When interstitial H in amorphous In-Si oxide (In:Si = 5:1) is calculated with HSE06 (relaxed in HSE06) (remark: a learned potential made the glass; not checked against measurements), the SD over sites of the lowest one-hop proton transfer barrier to another O, charge state +1 is 0.29 eV.